Within r2SCAN on r2SCAN+rVV10 geometries, a Xe atom (in FXe; bonded to F, and to O of the surface) of reacted XeF2 (split into FXe (on O) and F (on Si)) on a-SiO₂ with OH coverage of 4.1 nm⁻² (adsorbate coverage of 0.69 per nm²) (remark: one small patch, and a learned potential made the glass; the surface is metastable, as it has a lower form; other products may be lower) is found to have a Bader effective charge of xenon in the ground state of 1.12 e.
Within r2SCAN+rVV10, one Xe atom in porous organosilicate glass (SiCOH) with two methyl groups to three Si (modelled as Si27C18O45H54) (at one cell's bottleneck, centred 2.45 Å from the nearest atom of the undisturbed glass, closest contact Xe to H 2.88 Å, at the transition state) (remark: the glass is a bond-switching model; the top is approximate, as no saddle converged) is found to have a q_Bader(Xe) of 0.02 e, a maximum displacement d_max of any glass atom of 0.64 Å and a strain energy of the glass network of 0.05 eV.